Computed values

r2SCAN predicts that AlHfPtRu [I-4m2] has an imaginary dielectric function ε2 (interband only) at 3 eV of 16 and an imaginary dielectric function ε2 (interband only) at 5 eV of 12.

r2SCAN gives CoInPtTi [F-43m] an imaginary dielectric function ε2 (interband only) at 0.5 eV of 0.13, an imaginary dielectric function ε2 (interband only) at 0.75 eV of 1.1, an imaginary dielectric function ε2 (interband only) at 1 eV of 22, an imaginary dielectric function ε2 (interband only) at 1.25 eV of 27, an imaginary dielectric function ε2 (interband only) at 1.5 eV of 17 and an imaginary dielectric function ε2 (interband only) at 2 eV of 26.

r2SCAN+rVV10 gives GeLaSb [Cmcm] an imaginary dielectric function ε2 (interband only) at 3 eV of 16 and an imaginary dielectric function ε2 (interband only) at 5 eV of 8.7.

r2SCAN+rVV10 predicts that O2Sb3Sr6 [I4/mmm] has an imaginary dielectric function ε2 (interband only) at 3 eV of 2.9 and an imaginary dielectric function ε2 (interband only) at 5 eV of 9.2.